beta-MoB [Cmcm] / RPBE (remark: not checked against measurements) / total Fermi surface area, summed over both spins 41.9 Å⁻² / average Fermi velocity 6.46 ×10⁵ m/s / N(E_F) 0.475 states/(eV atom)
orthorhombic Nb2B3 [No. 63] / hybrid DFT (HSE06) (remark: not checked against measurements) / total Fermi surface area, summed over both spins 27.9 Å⁻² / average Fermi velocity 7.88 ×10⁵ m/s / N(E_F) 0.240 states/(eV atom)
fcc Pb / DFT (r2SCAN) (remark: not checked against measurements; the lattice has imaginary phonons at 295 K in one or more functionals) / total Fermi surface area, summed over both spins 37.4 Å⁻² / average Fermi velocity 14.9 ×10⁵ m/s / N(E_F) 0.495 states/(eV atom)
Mo3Ir [Pm-3n] / DFT (PBEsol) (remark: not checked against measurements; the lattice has imaginary phonons at 295 K in one or more functionals) / total Fermi surface area, summed over both spins 37.6 Å⁻² / average Fermi velocity 3.77 ×10⁵ m/s / N(E_F) 1.21 states/(eV atom)
D019 SnNi3 / RPBE (remark: not checked against measurements) / total Fermi surface area, summed over both spins 23.0 Å⁻² / average Fermi velocity 3.86 ×10⁵ m/s / N(E_F) 0.582 states/(eV atom)
CsCl-type RuSc / r²SCAN + SOC (remark: not checked against measurements) / total Fermi surface area, summed over both spins 46.2 Å⁻² / average Fermi velocity 7.54 ×10⁵ m/s / N(E_F) 0.750 states/(eV atom)
face-centered cubic Au / RPBE (remark: not checked against measurements) / total Fermi surface area, summed over both spins 34.7 Å⁻² / average Fermi velocity 13.5 ×10⁵ m/s / N(E_F) 0.296 states/(eV atom)
cubic RuLu [No. 221] / RPBE (remark: not checked against measurements) / total Fermi surface area, summed over both spins 44.1 Å⁻² / average Fermi velocity 6.67 ×10⁵ m/s / N(E_F) 1.10 states/(eV atom)
NbAu2 [P6/mmm] / TASK (remark: not checked against measurements; the lattice has imaginary phonons at 295 K in one or more functionals) / total Fermi surface area, summed over both spins 17.1 Å⁻² / average Fermi velocity 8.21 ×10⁵ m/s / N(E_F) 0.254 states/(eV atom)
cubic In2RhLi [No. 225] / LAK (remark: not checked against measurements) / total Fermi surface area, summed over both spins 32.2 Å⁻² / average Fermi velocity 10.0 ×10⁵ m/s / N(E_F) 0.344 states/(eV atom)
Al2NiSc [Cmcm] / r²SCAN + SOC (remark: not checked against measurements) / total Fermi surface area, summed over both spins 19.2 Å⁻² / average Fermi velocity 5.37 ×10⁵ m/s / N(E_F) 0.401 states/(eV atom)
rock-salt LuS [Fm-3m] / DFT (r2SCAN) (remark: not checked against measurements) / total Fermi surface area, summed over both spins 32.7 Å⁻² / average Fermi velocity 10.4 ×10⁵ m/s / N(E_F) 0.407 states/(eV atom)
L12 Cu3Au [Pm-3m] / RPBE (remark: not checked against measurements) / total Fermi surface area, summed over both spins 32.8 Å⁻² / average Fermi velocity 10.2 ×10⁵ m/s / N(E_F) 0.296 states/(eV atom)
orthorhombic Ti3B4 [No. 71] / RPBE (remark: not checked against measurements) / total Fermi surface area, summed over both spins 21.7 Å⁻² / average Fermi velocity 4.34 ×10⁵ m/s / N(E_F) 0.333 states/(eV atom)
L12 Ag3Mg / LAK (remark: not checked against measurements) / total Fermi surface area, summed over both spins 35.5 Å⁻² / average Fermi velocity 14.3 ×10⁵ m/s / N(E_F) 0.275 states/(eV atom)
L21 AlZrCu2 / r²SCAN + SOC (remark: not checked against measurements) / total Fermi surface area, summed over both spins 24.8 Å⁻² / average Fermi velocity 7.54 ×10⁵ m/s / N(E_F) 0.306 states/(eV atom)
trigonal Al3Cu2 [No. 164] / DFT (PBEsol) (remark: not checked against measurements) / total Fermi surface area, summed over both spins 23.2 Å⁻² / average Fermi velocity 10.2 ×10⁵ m/s / N(E_F) 0.230 states/(eV atom)
hexagonal IrLi [No. 187] / r²SCAN + SOC (remark: not checked against measurements) / total Fermi surface area, summed over both spins 30.4 Å⁻² / average Fermi velocity 6.46 ×10⁵ m/s / N(E_F) 0.675 states/(eV atom)
MnP-type PdSi [Pnma] / TASK (remark: not checked against measurements) / total Fermi surface area, summed over both spins 22.5 Å⁻² / average Fermi velocity 9.12 ×10⁵ m/s / N(E_F) 0.235 states/(eV atom)
rock-salt TiN [No. 225] / TASK (remark: not checked against measurements) / total Fermi surface area, summed over both spins 51.0 Å⁻² / average Fermi velocity 7.88 ×10⁵ m/s / N(E_F) 0.393 states/(eV atom)
Zr2Si [I4/mcm] / hybrid DFT (HSE06) (remark: not checked against measurements) / total Fermi surface area, summed over both spins 15.1 Å⁻² / average Fermi velocity 5.70 ×10⁵ m/s / N(E_F) 0.370 states/(eV atom)
Au3In [Pmmn], with the a axis shorter than b / TASK (remark: not checked against measurements) / total Fermi surface area, summed over both spins 32.7 Å⁻² / average Fermi velocity 14.4 ×10⁵ m/s / N(E_F) 0.269 states/(eV atom)
CsCl-type AgMg / LAK (remark: not checked against measurements) / total Fermi surface area, summed over both spins 33.2 Å⁻² / average Fermi velocity 14.2 ×10⁵ m/s / N(E_F) 0.269 states/(eV atom)
NiSi2 [Fm-3m] / LAK (remark: not checked against measurements) / total Fermi surface area, summed over both spins 21.4 Å⁻² / average Fermi velocity 7.94 ×10⁵ m/s / N(E_F) 0.267 states/(eV atom)